Calculated properties

[harmonic transition-state theory on r2SCAN+rVV10//rev-vdW-DF2] the reaction Al(C2H5)3* + TiI4* → Al(C2H5)3I* + TiI3* on Al-terminated γ-TiAl(110) (remark: the same calculation in rev-vdW-DF2 missed its lab check on barriers; only an estimate, as no saddle converged; the slab's lower magnetic state isn't used): log10 of the backward rate constant in s⁻¹ (300 °C, per site at unit coverages) = 1.0
[harmonic transition-state theory on optB88-vdW//rev-vdW-DF2] elementary step SiFCH₃* + * → CH₃* + SiF* on tetragonal MoSi₂(112) with Si termination (remark: the same calculation in rev-vdW-DF2 missed its lab check on barriers; the surface itself rearranges): log10 of the backward rate constant in s⁻¹ (300 °C, per site at unit coverages) = 1.4
[harmonic transition-state theory on rev-vdW-DF2] the reaction SiH4* → SiH3* + H* on Rh(111) precovered with 1.9 acac per nm², 1.57 nm² cell, acac: acetylacetonate (remark: this method missed its lab check on clean surfaces' barriers; an adsorbed state may be short-lived; the saddle is mainly another motion than the bond's breaking): log10 of the backward rate constant in s⁻¹ (300 °C, per site at unit coverages) = -5.2
[harmonic transition-state theory on RPBE//rev-vdW-DF2] dissociation of adsorbed CH₃CHCH₂ into CH₃CHCH* and H* on Si-terminated CoSi₂(111) (remark: the saddle has no imaginary mode on a rigid slab): log10 of the backward rate constant in s⁻¹ (300 °C, per site at unit coverages) = 3.6, log10 of the reaction probability per collision from the gas (300 °C) = -12.8
[harmonic transition-state theory on RPBE//rev-vdW-DF2] decomposition of surface-bound cyclo[CH(SiI₃)CHCHCHCH] to surface cyclopentadienyl and surface SiI₃ on NbSi₂(101̄2) terminated by Si: log10 of the backward rate constant in s⁻¹ (300 °C, per site at unit coverages) = -0.3, log10 of the reaction probability per collision from the gas (300 °C) = -14.7
[harmonic transition-state theory on RPBE//rev-vdW-DF2] dissociation of adsorbed SiH₃I into SiH₃* and I* on Si-terminated TaSi₂(101̄2) (remark: the surface itself rearranges; it probably has a faster way to split; the saddle is mainly another motion than the bond's breaking): log10 of the backward rate constant in s⁻¹ (300 °C, per site at unit coverages) = 2.5
[harmonic transition-state theory on RPBE//rev-vdW-DF2] *HCOOH → *CHOH + *O on Mo(110) predosed with chlorine to 5.3 atoms nm⁻², cell cross-section 1.12 nm^2 (remark: the barrier may be too high, as the path starts above the reactants' lowest state; the layer rearranges into a higher form than its reference, and a lower one may exist): log10 of the backward rate constant in s⁻¹ (300 °C, per site at unit coverages) = 1.7
[harmonic transition-state theory on optB88-vdW//rev-vdW-DF2] the reaction H2O* + F* → HF* + OH* on Ru(0001) (remark: the same calculation in rev-vdW-DF2 missed its lab check on barriers): log10 of the backward rate constant in s⁻¹ (300 °C, per site at unit coverages) = 12.4
[harmonic transition-state theory on r2SCAN+rVV10//rev-vdW-DF2] reaction CH3* → CH2* + H* on Al-terminated RuAl(100) precovered with 5.6 CH3 per nm², cell cross-section 1.07 nm^2 (remark: the same calculation in rev-vdW-DF2 missed its lab check on clean surfaces' barriers): log10 of the backward rate constant in s⁻¹ (300 °C, per site at unit coverages) = 4.5
[harmonic transition-state theory on RPBE//rev-vdW-DF2] dissociation of adsorbed Mo(NH₂)I₄ into adsorbed Mo(NH)I₄ and H on Mo/N-terminated β-Mo₂N(001) (remark: a pose with a barely broken bond is lower; close to its periodic image, so may depend on the cell's size): log10 of the backward rate constant in s⁻¹ (300 °C, per site at unit coverages) = 3.8
[harmonic transition-state theory on r2SCAN+rVV10//rev-vdW-DF2] the reaction P2* → 2 P* on Si-terminated Mo3Si(110) (remark: the same calculation in rev-vdW-DF2 missed its lab check on barriers): log10 of the backward rate constant in s⁻¹ (300 °C, per site at unit coverages) = 7.2
[harmonic transition-state theory on RPBE//rev-vdW-DF2] bond scission step c-[CH(SiH)CHCHCHCH]* → c-[CH(Si)CHCHCHCH]* + H* on the Sc/Si termination of ScSi(010) (lattice constants c < a < b): log10 of the backward rate constant in s⁻¹ (300 °C, per site at unit coverages) = 7.7
[harmonic transition-state theory on optB88-vdW//rev-vdW-DF2] reaction ScCl* → Sc* + Cl* on Al/Sc-terminated Al3Sc(111) precovered with 12.1 N per nm², cell cross-section 1.16 nm^2 (remark: the same calculation in rev-vdW-DF2 missed its lab check on clean surfaces' barriers; the surface itself rearranges; the layer rearranges into a higher form than its reference, and a lower one may exist; the layer rearranges into a lower form than its reference; the layer has a lower arrangement that the search missed; the barrier may be too high, as the path starts above the reactants' lowest state; may include a further rebuilding of the surface): log10 of the backward rate constant in s⁻¹ (300 °C, per site at unit coverages) = 5.1
[harmonic transition-state theory on rev-vdW-DF2] the reaction CH2C(O)CHC(CH2)O* → CH2CCHC(CH2)O* + O* on Si-terminated PtSi(011) (axes b < a < c) (remark: this method missed its lab check on barriers; the surface itself rearranges; the barrier may be too low, as DFT didn't follow the whole path): log10 of the backward rate constant in s⁻¹ (300 °C, per site at unit coverages) = 4.6
[harmonic transition-state theory on r2SCAN+rVV10//rev-vdW-DF2] reaction Ti(N(CH3)2)Cl* → TiCl* + N(CH3)2* on Al-terminated Al3Ti(110) (remark: the same calculation in rev-vdW-DF2 missed its lab check on barriers; the program warned about an electronic state): log10 of the backward rate constant in s⁻¹ (300 °C, per site at unit coverages) = 7.8
[harmonic transition-state theory on r2SCAN+rVV10//rev-vdW-DF2] the reaction Ir(MeCp)(chd)* → Ir(cyclo[CH2CHCHCHCHCH])(MeCp)* + H* on Ir(211), chd: 1,3-cyclohexadiene (remark: the same calculation in rev-vdW-DF2 missed its lab check on barriers; a pose with a barely broken bond is lower; DFT didn't follow the whole path): log10 of the backward rate constant in s⁻¹ (300 °C, per site at unit coverages) = -9.5
[harmonic transition-state theory on r2SCAN+rVV10//rev-vdW-DF2] the reaction Si2H6* → SiH3SiH2* + H* on Si-terminated IrSi(011) (axes b < a < c) (remark: the same calculation in rev-vdW-DF2 missed its lab check on barriers; an adsorbate has partly split; it probably has a faster way to split): log10 of the backward rate constant in s⁻¹ (300 °C, per site at unit coverages) = -9.1
[harmonic transition-state theory on RPBE//rev-vdW-DF2] WOF₄* + Zn* -> WOF₃* + ZnF* on W (110) (remark: only an estimate, as no saddle converged): log10 of the backward rate constant in s⁻¹ (300 °C, per site at unit coverages) = 7.6
[harmonic transition-state theory on RPBE//rev-vdW-DF2] the reaction BC* → B* + C* on Si-terminated NiSi2(111) (remark: a lower minimum than the products' lies just after the saddle): log10 of the backward rate constant in s⁻¹ (300 °C, per site at unit coverages) = 7.7
[harmonic transition-state theory on r2SCAN+rVV10//rev-vdW-DF2] the reaction AlCl2* + CuCl* → AlCl3* + Cu* on Al-terminated θ-CuAl2(001) (remark: the same calculation in rev-vdW-DF2 missed its lab check on barriers; the surface itself rearranges; a lower minimum than the products' lies just after the saddle): log10 of the backward rate constant in s⁻¹ (300 °C, per site at unit coverages) = 8.7
[harmonic transition-state theory on r2SCAN+rVV10//rev-vdW-DF2] the reaction RuO(OH)* → RuO2* + H* on Ru/Si-terminated CsCl-type RuSi(110) (remark: the same calculation in rev-vdW-DF2 missed its lab check on barriers; the surface itself rearranges): log10 of the backward rate constant in s⁻¹ (300 °C, per site at unit coverages) = 1.3
[harmonic transition-state theory on RPBE//rev-vdW-DF2] dissociation of adsorbed SiClI₃ into adsorbed SiI₃ and Cl on the Co/Si-terminated CoSi(100) surface: log10 of the backward rate constant in s⁻¹ (300 °C, per site at unit coverages) = 0.9, log10 of the reaction probability per collision from the gas (300 °C) = -3.0
[harmonic transition-state theory on RPBE//rev-vdW-DF2] dissociation of adsorbed SiCl₃F into SiCl₃* and F* on Si-terminated Mo₅Si₃(110): log10 of the backward rate constant in s⁻¹ (300 °C, per site at unit coverages) = 1.4, log10 of the reaction probability per collision from the gas (300 °C) = -15.8
[harmonic transition-state theory on r2SCAN+rVV10//rev-vdW-DF2] *CoH(PF₃)₂ → *Co(PF₃)₂ + *H over Co(0001) (remark: the same calculation in rev-vdW-DF2 missed its lab check on barriers; a bond is so stretched that an adsorbate may be little more than its pieces; a ligand is bound by another atom than usual): log10 of the backward rate constant in s⁻¹ (300 °C, per site at unit coverages) = 5.4
[harmonic transition-state theory on rev-vdW-DF2] surface step SiCl₂OC(CH₃)(CHC(CH₃)(O))* → acac* + SiCl₂* on the Ni/Si-terminated NiSi(111) surface, acac: acetylacetonate (remark: this method missed its lab check on barriers): log10 of the backward rate constant in s⁻¹ (300 °C, per site at unit coverages) = 4.7
[harmonic transition-state theory on optB88-vdW//rev-vdW-DF2] surface reaction NH₂(ads) + O(ads) → NH(ads) + OH(ads) on Ni-terminated δ-Ni₂Si(100) in the b < a < c setting (remark: the same calculation in rev-vdW-DF2 missed its lab check on barriers): log10 of the backward rate constant in s⁻¹ (300 °C, per site at unit coverages) = 10.8
[harmonic transition-state theory on rev-vdW-DF2] dissociation of adsorbed AlBr₂ into AlBr* and Br* on Al-terminated Al₃Ta(110) (remark: this method missed its lab check on barriers; the surface itself rearranges): log10 of the backward rate constant in s⁻¹ (300 °C, per site at unit coverages) = 11.0
[harmonic transition-state theory on RPBE//rev-vdW-DF2] the reaction SiCl(CH3)3* → Si(CH3)3* + Cl* on Cu(111): log10 of the backward rate constant in s⁻¹ (300 °C, per site at unit coverages) = 3.8, log10 of the reaction probability per collision from the gas (300 °C) = -18.9
[harmonic transition-state theory on rev-vdW-DF2] elementary step SiF₂I₂* → SiF₂I* + I* over the silicon-terminated (021) facet of C49-phase TiSi₂ (axis convention a < c < b) (remark: this method missed its lab check on barriers; a pose with a barely broken bond is lower): log10 of the backward rate constant in s⁻¹ (300 °C, per site at unit coverages) = -0.6
[harmonic transition-state theory on rev-vdW-DF2] the reaction Ni(tmeda)Cl* + Al(CH3)3Cl* → Ni(tmeda)(CH3)Cl* + Al(CH3)2Cl* on Al/Ni-terminated NiAl(110), tmeda: tetramethylethylenediamine (remark: this method missed its lab check on barriers; a bond is so stretched that an adsorbate may be little more than its pieces; the barrier may be far too high, as the path may not begin at the reactant's lowest pose; only an estimate, as no saddle converged; further bonds break past the saddle): log10 of the backward rate constant in s⁻¹ (300 °C, per site at unit coverages) = -7.7
[harmonic transition-state theory on RPBE//rev-vdW-DF2] reaction Ti(N(CH3)2)2* + H* → Ti(N(CH3)2)* + HN(CH3)2* on Si-terminated TiSi(210) (axes b < c < a) (remark: only an estimate, as no saddle converged): log10 of the backward rate constant in s⁻¹ (300 °C, per site at unit coverages) = 7.2